When C4H4N8 [P2_1/c] (under an applied pressure of 4 GPa) is calculated with HSE06+D3(BJ) (remark: doubtful), the hole mass (harmonic mean over directions) is 2.271 m_e. We ran r2SCAN on zirconium orthogermanate [I4_1/a] ([100]–[001] shear strain: +2.25%) (remark: doubtful) and found that its hole mass (harmonic mean over directions) is 1.479 m_e. When BTe [Fmm2] ([010]–[100] shear strain: +1.12%) is calculated with GLLB-SC (remark: doubtful), the hole mass (harmonic mean over directions) is 0.291 m_e. When C7H3ClN2O2 [P-1] (at 1.5 GPa) is calculated with LDA (remark: doubtful), the hole mass (harmonic mean over directions) is 3.488 m_e.